Simulation summary

Calculations on ordered In0.25Ga0.75Sb (space group P-43m) with r²SCAN+rVV10 yield a lattice thermal conductivity along a at 300 K by the Boltzmann equation in r2SCAN of 17.40 W/(m K), a lattice thermal conductivity along b at 300 K by the Boltzmann equation in r2SCAN of 17.40 W/(m K), a lattice thermal conductivity along c at 300 K by the Boltzmann equation in r2SCAN of 17.40 W/(m K), a free path beyond which half of the heat is carried at 300 K by the Boltzmann equation in r2SCAN of 246.1 nm, a mean lattice thermal conductivity with one isotope of each element at 300 K by the Boltzmann equation in r2SCAN of 17.61 W/(m K) and a share of the heat-carrying phonons' scattering that is by four-phonon collisions at 300 K by the Boltzmann equation in r2SCAN of 19.0 %.